DFT results

SO6I2 in C2/c, freestanding sheet, 1L by PBE+D3(BJ) => theoretical band gap E_g 2.13 eV
La4N2S3 in Pnnm by LDA => theoretical band gap E_g 1.08 eV